Computed values

Pd4RhNi4 in I4/mmm was studied in r2SCAN, where its site moments (Ni) equals 1.00 μB, its site moments (Rh) equals 1.06 μB and its site moments (Pd) equals 0.33 μB.
BaKOF in R3m was studied in r2SCAN, where its formation energy equals -2.79 eV per atom.